First-principles data

compound  symmetry  experiment  functional  remark  formation energy [eV/atom]
Mg2InVO6  R3  -  DFT (PBEsol)  -  -2.4
C$_8$H$_7$PO$_2$  P2$_1$, monoclinic  -  r2SCAN meta-GGA  doubtful: it includes the strain energy of another functional's geometry  -0.2
In$_2$SnGeGa$_2$Te$_6$  Amm2, orthorhombic  -  DFT (PBEsol)  -  -0.2
strontium tungsten titanium oxide Sr$_2$WTiO$_6$  C2/m, monoclinic  -  optB88-vdW  doubtful: it includes the strain energy of another functional's geometry  -3.1
rubidium lead bromide RbPbBr$_3$  R-3c, rhombohedral  -  DFT (PBEsol)  -  -1.4
iron indium germanide Fe$_6$InGe  P4/mmm, tetragonal  -  PET-OMat-S (machine-learned potential)  -  0.0
TiCu7  P-6m2  -  SevenNet-l3i5 (machine-learned potential)  -  0.0
tantalum sulfide TaS$_2$  R-3m, rhombohedral  TaS2 (hexagonal): formation enthalpy -354 kJ/mol (298 K)  rVV10  -  -1.1